Calculated properties

| Crystal | Case | Method | Remark | Result |
|---|---|---|---|---|
| intermediate along the hydrolytic pathway breaking the Si-Ge bond of Si(GeH3)2(OH)-GeH3 (cluster model for SiGe) by water, aided by NH3, in aqueous medium | 3 further explicit waters, etchant at 1 mol/L, direct path with no adduct; at this point: with the bond broken and a new group on the center | ωB97M-V/SMD//B3LYP-D4 | - | q_IAO(central Si) 1.10 e; IAO charge q(Ge) of the leaving atom -0.37 e |
| amorphous phase of In-Ga-Zn-O with 1:2:1 cation stoichiometry | In atom (bonded to 5 O at 2.06 to 2.30 Å), quenched sample no. 7, free of defects | HSE06 on r2SCAN geometries | such values missed their lab check, which had only other elements; a learned potential made the glass | ¹¹⁵In quadrupolar coupling constant C_Q 246 MHz |
| α-SiO2 (quartz) (10-10) with 7.6 vicinal Si–OH per nm² | etch step (*O)3SiF + HF(g) + NH3(g) → (*O)2SiF2 + *OH + NH3(g) (HF breaking the Si-O back bond, with NH3 as the proton's relay), A_cell = 1.31 nm² | RPBE//r2SCAN+rVV10 | not checked against measurements; a proton is already shared or passed in the adsorbed state; the reference surface relaxed to a lower form | total binding energy of the two coadsorbed reactants relative to the free molecules and surface (negative if bound) -1.26 eV |
| gaseous BCl2(iPr-amd) | name: dichloro(N,N'-diisopropylacetamidinato)borane | G0W0@ωB97X-D3(BJ)//ωB97X-D3(BJ) | - | negative of the energy of occupied level 19 relative to vacuum, counted from the highest, degenerate levels grouped 19.3 eV |
| amorphous phase of In-Ga-Zn-O with 1:1:4 cation stoichiometry | In atom (bonded to 4 O; to 5 O without the defect; 3.25 Å from the defect) at an O vacancy holding one H (charge -1; as H on metal; the missing O was bonded to 1 Ga and 2 Zn; nearest metals Zn at 1.4 Å, Ga at 1.8 Å, Zn at 2.0 Å, Zn at 3.4 Å and In at 3.6 Å) | HSE06 on r2SCAN geometries | such values missed their lab check, which had only other elements; a learned potential made the glass; it may ionize in a larger cell; metals trap two of the electrons, and in HSE06 such forms are almost never as stable as charge +1 | ¹¹⁵In quadrupolar coupling constant C_Q 224 MHz |
| hexafluoroacetylacetone (enol) adsorbed on GaN(0001), with OH on three in four of the top Ga atoms and H2O on the rest | coverage 0.95 per nm², reacted: split into C5HO2F6 (unbound) and H (on O), 1 O-H bond opened | RPBE-D3//r2SCAN+rVV10 | not checked against measurements; the slab has an unscreened polarization field; the surface is metastable, as it has a lower form; other products may be lower | reactive chemisorption energy, gas-phase reference (negative = exothermic) -0.71 eV |
| H/Ru(0001) (1 ML, fcc hollow) | N atom (bonded to 3 C and Al) of intact adsorbed AlH3(NMe3), surface coverage 0.99 nm⁻² | r2SCAN+rVV10 | - | N-C bond distance 1.48 Å; N-Al bond distance 2.12 Å; Δz above the uppermost heavy atom of the adsorbate-free surface 3.9 Å |
| low-density amorphous structure of InGaZnO4 at 5.53 grams per cubic centimetre | O atom (bonded to 1 In, 2 Ga and 1 Zn; 3.01 Å from the defect) at interstitial H (charge -1; as H on metal; nearest metals Ga at 1.5 Å, Ga at 2.7 Å, Ga at 2.8 Å, Ga at 3.2 Å and Zn at 3.3 Å) | r²SCAN | not checked against measurements; a learned potential made the glass; usually not the lowest form at this charge; includes a lasting rearrangement of the glass; without the cell's charged background, about 0.2 eV higher per unit of positive charge; with the core hole its sign may differ | initial-state O 1s core-level binding energy shift relative to the O average in the defect-free film 0.62 eV; defect-induced initial-state shift in the O 1s binding energy of the same atom -0.36 eV |